TaFe in #221 by PET-OMat-S (machine-learned potential) -> energy of mixing from Ta and Fe in the Im-3m structure -159.7 meV/atom